{"compound": "Y2Te4SO14", "space_group": "P-1", "method": "r²SCAN", "electron effective mass [m_e]": 2.40}
{"compound": "rhombohedral Ag4Pt", "space_group": "#166", "method": "r²SCAN", "electrons per atom (filled shells, Pt 5d)": 9.1, "band centre from the Fermi level (filled shells, Pt 5d) [eV]": -2.76, "electrons per atom (filled shells, Ag 4d)": 9.9, "band centre from the Fermi level (filled shells, Ag 4d) [eV]": -4.74}
{"compound": "Ba2InHfO6", "space_group": "Fm-3m", "method": "r²SCAN", "colour CIELAB (L*)": 25, "colour CIELAB (a*)": 3, "colour CIELAB (b*)": -12, "colour CIELAB (C*)": 12}
{"compound": "monoclinic dithallium tritelluride (Tl2Te3)", "space_group": "#9", "method": "r²SCAN+rVV10 shifted to the HSE06 gap", "refractive index at 589 nm (along a)": 3.80, "refractive index at 589 nm (perpendicular to the ab plane)": 4.51, "refractive index at 589 nm (along b)": 5.02}
{"compound": "tetragonal GaSi2Y5", "space_group": "#140", "method": "r²SCAN", "electrons per atom (filled shells, Y 4d)": 2.0, "band centre from the Fermi level (filled shells, Y 4d) [eV]": -1.83, "electrons per atom (filled shells, Ga 4s)": 1.2, "band centre from the Fermi level (filled shells, Ga 4s) [eV]": -6.23, "electrons per atom (filled shells, Ga 4p)": 2.8, "band centre from the Fermi level (filled shells, Ga 4p) [eV]": -1.51}
{"compound": "tetragonal CoNi2Pt", "space_group": "#123", "method": "r²SCAN", "plasma frequency [eV]": 6.51, "rms Fermi velocity [×10⁵ m/s]": 4.68, "resistivity times mean free path [×10⁻¹⁶ Ω m²]": 6.92, "lowest plasma frequency [eV]": 6.50, "highest plasma frequency [eV]": 6.51, "resistivity times mean free path along best axis [×10⁻¹⁶ Ω m²]": 6.87}
{"compound": "Heusler Ir2MnAl", "space_group": "Fm-3m", "method": "r²SCAN", "permittivity at 633 nm (ε1)": 8.8, "permittivity at 633 nm (ε2)": 21}
{"compound": "orthorhombic IrNbPtV", "space_group": "#47", "method": "r²SCAN", "interband ε2 (0.5 eV)": 62, "interband ε2 (0.75 eV)": 43, "interband ε2 (1 eV)": 36, "interband ε2 (1.25 eV)": 30, "interband ε2 (1.5 eV)": 32, "interband ε2 (2 eV)": 31}
{"compound": "orthorhombic P3Sc4Se", "space_group": "#65", "method": "r²SCAN", "plasma frequency [eV]": 3.99, "rms Fermi velocity [×10⁵ m/s]": 7.15, "resistivity times mean free path [×10⁻¹⁶ Ω m²]": 22.3, "lowest plasma frequency [eV]": 3.91, "highest plasma frequency [eV]": 4.08, "resistivity times mean free path along best axis [×10⁻¹⁶ Ω m²]": 21.4}
{"compound": "CaC2-type lutetium dicarbide", "method": "r²SCAN", "daylight through a 10 nm film [%]": 80, "width of hyperbolic range [eV]": 0.32, "mean interband ε2 from 800 to 2500 nm": 0.39}
{"compound": "Ba3LaZn4", "space_group": "P4/mmm", "method": "r²SCAN", "formation energy [eV/atom]": -0.20}
{"compound": "Mn2ZrAl", "space_group": "Fm-3m", "method": "r²SCAN", "nearest neighbours (Mn–Al) [Å]": 2.76, "nearest neighbours (Mn–Zr) [Å]": 2.76}